Simulation summary

When a neutral Y vacancy (4-fold site) in SrCaY4S8 in R3m (28-atom cell, from the pure elements) is calculated with r²SCAN+rVV10 (remark: doubtful: the cells may differ in a second way, such as a distortion that only some of them made, so their differences needn't come from the stated change), the E_form is 8.23 eV. When a neutral nitrogen self-interstitial (N_i) in Ti6CN in #163 (48-atom host supercell, chemical potentials taken from the elemental phases) is calculated with r²SCAN+rVV10 (remark: doubtful: it includes the strain energy of another functional's geometry), the E_form is -4.30 eV. We ran HSE on a neutral missing titanium atom (VTi) (site 8 of 8) in titanium platinum nickel germanide (Ti2PtNiGe2) in #6 (48-atom host supercell, chemical potentials taken from the elemental phases) (remark: doubtful: it includes the strain energy of another functional's geometry) and found that its E_form is 5.30 eV. When neutral hydrogen at an interstitial site (H_i) in lanthanum yttrium lutetium oxide (La2Y3LuO9) in #156 (45-atom host supercell, chemical potentials taken from the elemental phases) is calculated with r²SCAN+D3(BJ)-ATM (remark: doubtful: it includes the strain energy of another functional's geometry), the E_form is 2.16 eV.